Computed values

Formula & Symmetry & Case & Method & Result & experiment \\
\hline
CaMg2Bi2 & P-3m1 & - & RPBE & computed smallest direct gap 0.390 eV & - \\
6H-ZnS & P63mc & - & HSE06@PBE & computed smallest direct gap 3.171 eV & band gap = 3.84 eV (6H) \\
TaBi2SbO10 & P4mm & at 3 GPa & GGA-PBEsol & lattice constant a 5.433 Å; lattice constant c 9.390 Å; density 5.276 g/cm³; mean distance to the nearest neighbour 1.937 Å; shortest distance from O to its first shell of neighbours 1.804 Å; longest distance from O to its first shell of neighbours 2.001 Å & - \\
GeSi3 & P3m1 & +3% (0001) biaxial strain, out-of-plane dimension fixed & r²SCAN & lowest optical phonon at the zone centre (negative if imaginary) 95.67 cm⁻¹ & - \\
LiAgF4 & P2_1/c & under uniaxial strain of +1.5% in the [100] direction & PET-MAD-S 1.6+D3(BJ) (machine-learned potential) & volume 13 Å³/atom & - \\
ZrTaCu2 & P4mm & at 4 GPa & revPBE & volume 16 Å³/atom & - \\
K5NaSe3 & P-62m & - & GGA-PBEsol & formation energy -0.9 eV/atom & - \\
EuCO3 (europium(II) carbonate) & R3m & same cell size and shape as BaCO3 & HSE & computed band gap 2.9 eV & - \\
C5SnN8 & I-4 & - & GGA-PBEsol & electron effective mass 1.21 m_e & - \\
As3N5 & Imm2 & - & DFT-LDA & electron effective mass 0.36 m_e & - \\
Mo2ReS3Se3 & - & sheet, +2% biaxial strain in its plane & MS2 & density of states within about 0.2 eV of the Fermi level 0.365 states/eV per atom & - \\
MgAg2SiTe4 & I-4 & - & MACE-MPA-0 (machine-learned potential) & volume 32 Å³/atom & - \\
CaMg2Sb2 & P-3m1 & under uniaxial strain of +2.4% in the [1-100] direction & PBE0@PBE & computed smallest direct gap 2.398 eV & - \\
ZrWGe2Si2 & C2 & same cell size and shape as TiWGe2Si2 & r²SCAN & density of states within about 0.2 eV of the Fermi level 0.253 states/eV per atom & - \\
HfZr2S6 & - & sheet, +3% uniaxial strain in its plane, at right angles to a shortest lattice vector, other dimensions held & GGA-PBE & computed smallest direct gap 1.153 eV & - \\
La2MnCoSi2 & P-4m2 & +2% biaxial strain parallel to (001) & GGA-PBE & strain normal to the (001) plane -2.892 % & - \\